Computed values

| Formula | Symmetry | System | Theory | CBM depth below vacuum [eV] |
|---|---|---|---|---|
| Ca₂(O₂)F₂ | No. 12 | (111̄) face, F termination above O, from the bulk band edges | r2SCAN meta-GGA | 1.20 |